Computed values

| formula | system | functional | remark | initial-state In 1s core-level binding energy shift relative to the In average in the defect-free film [eV] | change in the atom's initial-state In 1s binding energy on introducing the defect [eV] |
|---|---|---|---|---|---|
| low-density amorphous structure of InGaZnO4 at 5.24 grams per cubic centimetre | In atom (with a share of the trapped electrons; neighbours O at 2.05, 2.10, 2.15 and 2.22 Å; nearest metal In at 2.81 Å; 5.82 Å from the defect) at an O vacancy holding one H (charge -1; as H on metal; the missing O was bonded to 2 Ga and 1 Zn; nearest metals Ga at 1.8 Å, Zn at 2.0 Å, Ga at 2.8 Å, Zn at 3.1 Å and Zn at 3.6 Å) | r2SCAN | not checked against measurements; a learned potential made the glass; it may ionize in a larger cell; metals trap two of the electrons, and in HSE06 such forms are almost never as stable as charge +1; without the cell's charged background, about 0.2 eV higher per unit of positive charge; with the core hole its sign may differ | -0.32 | -0.29 |